First-principles data

Crystal	Symmetry	Case	Method	Result
thorium bismuth selenide ThBiSe	P4/nmm	at the lattice parameters of ThSbSe	PBEsol	avg. NN distance r_NN 2.954 Å; average of the 8 shortest interatomic distances from the Bi site 3.170 Å
InGaAlN3	P3m1	+2.4% uniaxial strain along [0001], other dimensions held	PBEsol	avg. NN distance r_NN 1.972 Å; distance from gallium to the closest atom in its first coordination shell 1.981 Å; longest center-to-vertex distance in the Ga coordination polyhedron 1.996 Å
BaGaBO3F2	P-62c	at the lattice parameters of BaAlBO3F2	PBEsol	avg. NN distance r_NN 1.763 Å; average of the 5 shortest interatomic distances from the Ga site 1.897 Å
BC2N	P222_1	under uniaxial strain of +2% in the [001] direction, other dimensions fixed	PBEsol	avg. NN distance r_NN 1.558 Å; distance from boron to the closest atom in its first coordination shell 1.581 Å; longest center-to-vertex distance in the B coordination polyhedron 1.591 Å
montroydite (HgO)	-	+1.5% [001]/[100] shear strain	PBE+D3(BJ)	avg. NN distance r_NN 2.066 Å; distance from mercury to the closest atom in its first coordination shell 2.064 Å; longest center-to-vertex distance in the Hg coordination polyhedron 2.074 Å
intermetallic WMoAl10	P312	+2.25% [11-20]/[1-100] shear strain	PBE	avg. NN distance r_NN 2.751 Å; distance from molybdenum to the closest atom in its first coordination shell 2.745 Å; longest center-to-vertex distance in the Mo coordination polyhedron 2.868 Å
chromium selenide CrSe2	-	free-standing 2D crystal, at the lattice parameters of VSe2	PBEsol	avg. NN distance r_NN 2.440 Å; distance between the outermost atomic planes 3.092 Å; average of the 6 shortest interatomic distances from the Cr site 2.440 Å
Ni6GeSi	P4/mmm	-3% equibiaxial strain in (001), other strain components zero	PBE	avg. NN distance r_NN 2.429 Å; distance from nickel to the closest atom in its first coordination shell 2.429 Å; longest center-to-vertex distance in the Ni coordination polyhedron 2.499 Å